Calculated properties

* bare MgO(100) surface, surface O atom (bonded to 4 Mg, and to Hf of the adsorbate; 0.4 Å above the adsorbate-free surface's top heavy atom) beside intact adsorbed Hf(NMe2)4, coverage 0.71 per nm²: r2SCAN ΔSCF on r2SCAN+rVV10 geometries (remark: its lab check passed, but had no case like this) core-level O 1s binding energy (from the vacuum level of the adsorbate-free surface, calibrated to one measured line) 534.08 eV, core-level O 1s binding-energy shift (relative to the substrate's own line) 0.21 eV, initial-state part of the O 1s shift (relative to the substrate's own line) 0.80 eV, final-state (screening) part of the O 1s shift (relative to the substrate's own line) -0.59 eV